Computed values

a-Ga-Zn-O (cation ratio Ga:Zn = 2:1), O atom (bonded to 2 Ga and 1 Zn at 1.83 to 2.01 Å) (the higher in coupling of 2 such), pristine, quenched model 8
functional: HSE06 on r2SCAN geometries
remark: such values missed their lab check; a learned potential made the glass
¹⁷O quadrupolar coupling constant C_Q: 6.16 MHz